the gas-phase reaction Al(CH3)3 + cyclo[NHSiH2NHSiH2] → Al(NHSiH2NHSiH2CH3)(CH3)2 (second reactant: a molecular model of a silazane ring of two Si; surface modeled: silicon nitride) was studied in ωB97M-V//ωB97X-D3(BJ) (remark: not checked against measurements; a structure keeps a stray imaginary mode), where its activation enthalpy ΔH‡ at 298 K for the singlet pathway from isolated reactants equals -30.9 kJ/mol.

the gas-phase reaction Ti(N(CH3)2)4 → TiH(N(CH3)2)3 + CH3NCH2 was studied in ωB97M(2)//PBE0-D3(BJ) (remark: the same calculation in ωB97M-V missed its lab check on main-group barriers), where its transition-state enthalpy relative to reactants at 298 K, one step equals 197.1 kJ/mol.

Within r²SCAN-D4//PBE0-D3(BJ), the gas-phase reaction HfCp(NMe2)3 + HF → HfF(NMe2)3 + CpH (remark: not checked against measurements; the barrier from the reactants' complex may be much higher) is found to have an apparent enthalpy barrier of the single step at 298 K, relative to infinitely separated reactants of 10.2 kJ/mol.

the gas-phase reaction Ti(NMe2)(OMe)3 → TiH(OMe)3 + MeN=CH2 was studied in r²SCAN-D4//PBE0-D3(BJ) (remark: not checked against measurements; the saddle lies below the separated products), where its H_TS − H_reactants at 298 K, single step equals 186.5 kJ/mol.

the gas-phase reaction Ta(OEt)5 + H2 → TaH(OEt)4 + EtOH was studied in ωB97M-V//PBE0-D3(BJ) (remark: not checked against measurements; the saddle lies below the separated products), where its apparent enthalpy barrier of the single step at 298 K, relative to infinitely separated reactants equals 113.5 kJ/mol, its ΔG^‡ at 298 K, 1 bar for one step, referenced to isolated reactants equals 151 kJ/mol, its ΔG^‡ at 500 K, 1 bar for one step, referenced to isolated reactants equals 177 kJ/mol and its ΔG^‡ at 700 K, 1 bar for one step, referenced to isolated reactants equals 204 kJ/mol.

Within ωB97M-V//ωB97X-D3(BJ), the gas-phase reaction MoOF4 + C6H5OH → MoO(OC6H5)F3 + HF (second reactant: a molecular model of a phenolic hydroxyl; surface modeled: an oxidised carbon mask, or a resist) (remark: not checked against measurements) is found to have an activation enthalpy ΔH‡ at 298 K for the singlet pathway from isolated reactants of 18.7 kJ/mol.

the gas-phase reaction Hf(CH3O)3Cp + SiH3OH → Hf(OSiH3)(CH3O)2Cp + CH3OH (second reactant: a molecular model of a lone silanol, in its smallest model; surface modeled: silica) was studied in PW6B95-D3(BJ)//ωB97X-D3(BJ) (remark: not checked against measurements), where its activation enthalpy ΔH‡ at 298 K for the singlet pathway from isolated reactants equals -23.6 kJ/mol.

Within r²SCAN-D4//ωB97X-D3(BJ), the gas-phase silylation Pt(MeCp)(CH3)3 + SiH4 → Pt(SiH3)(CH3)3 + MeCpH (MeCpH: 1-methylcyclopentadiene) (remark: not checked against measurements) is found to have an activation enthalpy ΔH‡ at 298 K for the singlet pathway from isolated reactants of 112.4 kJ/mol.

Within r²SCAN-D4//PBE0-D3(BJ), the gas-phase reaction SnH3Ph → SnH2 + C6H6 (remark: not checked against measurements) is found to have a H_TS − H_reactants at 298 K, single step of 189.8 kJ/mol.

Within ωB97M(2)//PBE0-D3(BJ), the gas-phase reaction Al(CH3CH(CH2)CH3)2(iPr-amd) → Al(CH3CH(CH2)CH3)(iPr-amd)(CH3) + CH3CHCH2 (iPr-amd: N,N'-diisopropylacetamidinate) (remark: the same calculation in ωB97M-V missed its lab check on main-group barriers) is found to have a transition-state enthalpy relative to reactants at 298 K, one step of 240.2 kJ/mol.

the gas-phase ligand exchange TiBr4 + SiH(CH3)3 → TiHBr3 + SiBr(CH3)3 was studied in ωB97M-V//ωB97X-D3(BJ) (remark: not checked against measurements), where its activation enthalpy ΔH‡ at 298 K for the singlet pathway from isolated reactants equals 89.9 kJ/mol.

the gas-phase reaction WEt6 + NH3 → WEt5(NH2) + C2H6 was studied in ωB97M-V//PBE0-D3(BJ) (remark: not checked against measurements; the barrier from the reactants' complex may be much higher), where its apparent enthalpy barrier of the single step at 298 K, relative to infinitely separated reactants equals 72.5 kJ/mol, its ΔG^‡ at 298 K, 1 bar for one step, referenced to isolated reactants equals 119 kJ/mol, its ΔG^‡ at 500 K, 1 bar for one step, referenced to isolated reactants equals 150 kJ/mol and its ΔG^‡ at 700 K, 1 bar for one step, referenced to isolated reactants equals 180 kJ/mol.

the gas-phase reaction TiEt(NMe2)3 → TiH(NMe2)3 + C2H4 was studied in PBE0-D3(BJ) (remark: not checked against measurements), where its H_TS − H_reactants at 298 K, single step equals 159.9 kJ/mol and its activation entropy ΔS‡ at T = 298 K and p = 1 bar for a single step equals -13 J/(mol K).

Within r²SCAN-D4//ωB97X-D3(BJ), the gas-phase ligand exchange MoH2Cp2 + SiH3N(CH3)2 → MoH(N(CH3)2)Cp2 + SiH4 (remark: not checked against measurements; part of the path wasn't followed, so the barrier may be higher) is found to have an activation enthalpy ΔH‡ at 298 K for the singlet pathway from isolated reactants of 212.8 kJ/mol.

Within rev-vdW-DF2//PBE0-D3(BJ), the gas-phase reaction Al(N(CH3)2)2I → AlH(N(CH3)2)I + CH3NCH2 (remark: the same calculation in ωB97M-V missed its lab check on main-group barriers; the saddle lies below the separated products) is found to have a transition-state enthalpy relative to reactants at 298 K, one step of 150.8 kJ/mol.

Within r²SCAN-D4//PBE0-D3(BJ), the gas-phase reaction ZrCl3(StBu) → ZrCl3(SH) + Me2C=CH2 (remark: not checked against measurements) is found to have a H_TS − H_reactants at 298 K, single step of 140.4 kJ/mol.